compound & space group & system & theory & remark & result \\
\hline
ErPdO2 & R-3m & - & mBEEF & - & largest local spin magnetic moment μ_spin 2.651 μB \\
ordered Zr0.75Ti0.25As & P3m1 & at 7.5 GPa & r2SCAN+SOC & - & computed E_gap 0.00 eV \\
wolframite-type gallium tantalate & - & -1% biaxial strain in the (010) plane & HSE & - & longest O–X distance (X = first-shell neighbor) 2.118 Å; lattice strain Δd/d_0 of the (010) planes 0.961 % \\
RhPt3 & Pm-3m & +2.4% biaxial strain in the (001) plane & PET-OMat-S (machine-learned potential) & - & energy difference ΔE with respect to the unstrained lattice 10.46 meV atom⁻¹; average in-plane stress (tensile positive) 4.351 GPa \\
BaP2O4H4 & Ccce & - & r2SCAN+D3(BJ) & - & direction-averaged hole mass m_h (harmonic mean) 1.512 m₀ \\
Mn2Fe2Co3 & R3m & - & r²SCAN & doubtful & volume per atom 12.4 Å^3/atom \\
MgHg2Te3 & Cmc21 & - & OFR2 & doubtful: it includes the strain energy of another functional's geometry & enthalpy of formation -0.40 eV/atom \\
Ag3Ga2InSeS5 & P1 & - & PET-OMat-S (machine-learned potential) & - & wavenumber of the lowest-lying optical phonon at the Brillouin zone centre (negative if imaginary) 27.00 cm⁻¹ \\
Zr2OsCo & R-3m & -3% biaxial strain in the (110) plane & GGA-PBEsol & not the ground state & volume per atom 16.0 Å^3/atom \\
MnNi2As & P4/mmm & -2.4% biaxial strain in the (001) plane & PET-OMat-S (machine-learned potential) & - & energy difference ΔE with respect to the unstrained lattice 6.301 meV atom⁻¹; average in-plane stress (tensile positive) -3.615 GPa \\
MnAgIn2Te4 & I-42m & +1.5% biaxial strain in the (001) plane & HSE & - & computed E_gap 0.00 eV \\
CaMgGe2P4 & I-4 & - & PET-MAD-S 1.6+D3(BJ) (machine-learned potential) & without LO-TO splitting & top zone-centre optical mode 407 cm⁻¹ \\